Calculated properties

Within transition-state theory on r2SCAN+rVV10, the reaction Mo(MeCp)(CO)(NO)* + H2 → MoH(CO)(NO)* + MeCpH on AlN(0001), with NH2 on three in four of the top Al atoms and NH3 on the rest, carrying the product of Mo(MeCp)(CO)2(NO) → Mo(MeCp)(CO)(NO)* + CO (supercell area 1.00 nm², p_gas = 10 Pa) (remark: not checked against measurements; the adsorbed and transition states count from slightly different forms of the surface; the polar slab has an unscreened field; the reference surface relaxed to a lower form) is found to have a log10 of the pre-exponential factor for the reaction from the adsorbed state in s⁻¹ at 250 °C of 10.7 and a log k (base 10, k in s⁻¹) for the surface reaction from the adsorbed state at 250 °C of -2.6. The reaction [C5H14NSi]* + Al(iBu)3 → iBu* + [C5H14NSi]Al(iBu)2* (Al(iBu)3 = triisobutylaluminium) at a full inhibitor layer of (dimethylamino)trimethylsilane (bound by SiMe3(NMe2) → SiC5H14N* + ½ H2; 2.0 per nm²) on clean W(110) (supercell area 1.48 nm², p_gas = 10 Pa) was studied in transition-state theory on optB88-vdW//r2SCAN+rVV10 (remark: not checked against measurements; the product can fall back, so it assumes a further step that takes 1 s; with estimated vibrations), where its log10 of the net turnover frequency in s⁻¹ at 150 °C, neglecting competing reactions equals -24.3, its log10 of the net turnover frequency in s⁻¹ at 250 °C, neglecting competing reactions equals -20.8 and its log10 of the net turnover frequency in s⁻¹ at 350 °C, neglecting competing reactions equals -19.9.